{"compound": "Ge2Pb3Se6", "space_group": "No. 167", "method": "r²SCAN", "magnetic moment per atom [μB/atom]": 0.00}
{"compound": "monoclinic BO3Y", "method": "r²SCAN", "magnetic moment per atom [μB/atom]": 0.00}
{"compound": "CuNi3Te4", "space_group": "C2/m", "method": "r2SCAN+rVV10", "magnetic moment per atom [μB/atom]": 0.00}
{"compound": "HfO4Rb2Sr", "space_group": "No. 13", "method": "r2SCAN+rVV10", "magnetic moment per atom [μB/atom]": 0.00}
{"compound": "AgF48Pd8Sr7", "space_group": "No. 2", "method": "r²SCAN", "remark": "the magnetic order is undecided", "magnetic moment per atom [μB/atom]": 0.02}
{"compound": "O2Se", "space_group": "No. 57", "method": "r²SCAN", "magnetic moment per atom [μB/atom]": 0.00}
{"compound": "SnNbS2", "space_group": "R-3m", "method": "r2SCAN+rVV10", "magnetic moment per atom [μB/atom]": 0.00}
{"compound": "Al4La", "space_group": "No. 74", "method": "r²SCAN", "magnetic moment per atom [μB/atom]": 0.00}